Calculated properties

Task: estimate the r2SCAN result for monoclinic MgCu2SiSe3S (No. 8).
Answer: mean force-constant self-term for Cu 63 N/m, mean force-constant self-term for Mg 90 N/m, mean force-constant self-term for Si 239 N/m, mean force-constant self-term for Se 147 N/m and mean force-constant self-term for S 163 N/m

Q: What does r2SCAN+rVV10 give for monoclinic AmI2 (No. 14)?
A: The mean force-constant self-term for Am is 60 N/m and the mean force-constant self-term for I is 49 N/m.